{"formula": "TaNb2MoCo12", "sg": "I4mm", "xc": "SOGGA", "density of states within about 0.4 eV of the Fermi level [states/eV per atom]": 1.026}